At the r2SCAN level, GaMn (R-3m) shows a shear modulus μ of 55 GPa and a Young's modulus of elasticity of 135 GPa.
At the r2SCAN+rVV10 level, Rb4OBr2 (I4/mmm) shows a shear modulus μ of 7 GPa and a Young's modulus of elasticity of 19 GPa.
At the r2SCAN+U level, huntite-type LaFe3B4O12 shows a shear modulus μ of 54 GPa and a Young's modulus of elasticity of 147 GPa.
According to r2SCAN+rVV10, Bi2Sr5Te2S6 (P-3m1) has a shear modulus μ of 25 GPa and a Young's modulus of elasticity of 62 GPa.